HSE06 on r2SCAN+rVV10 geometries gives a free-standing HfO2 slab (parent phase: polar orthorhombic Pca21, orientation: (011), cation layers: 8) (polar direction c, strained -1.5% along both in-plane directions, compensating ions added per 36 Å² cell: 1 OH⁻ on the positive side, 1 H⁺ on the negative side) (remark: not checked against measurements; rough, as the bare film leaves this phase) a ΔE per surface charge pair added by H2O uptake, vs. the bare slab (negative if favorable) of -0.733 eV.
HSE06 on r2SCAN+rVV10 geometries predicts that a free-standing ZrO2 slab (parent phase: polar orthorhombic Pca21, orientation: (001), cation layers: 6) (polar axis c, with 1 × (O²⁻ added on the positive face and O²⁻ taken off on the negative face) per 27 Å² cell, faces named by its polarization as cut) (remark: not checked against measurements; the film left that phase as it relaxed, and what it became depends on the search; rough, as the bare film leaves this phase) has an E(film with charges on its faces) − E(bare film), per charge pair of 0.024 eV.